cubic trinickel silicide (Ni₃Si) in Pm3̄m, Cu₃Au-type, simple shear on the (111) plane in the [112̄] direction, other stress components relaxed
functional: DFT (r2SCAN)
remark: not checked against measurements; approximate; only a few wavevectors were tested
critical true stress σ_c (phonon instability occurs first): 4.98 GPa
engineering shear strain at the onset of instability: 5.7 %

Ru in Fm-3m, in compression along [111], other stresses relaxed
functional: DFT (r2SCAN)
remark: not checked against measurements; approximate; only a few wavevectors were tested
critical true stress σ_c (phonon instability occurs first): 37.5 GPa
critical engineering compressive strain ε_c for the first lattice instability: 5.2 %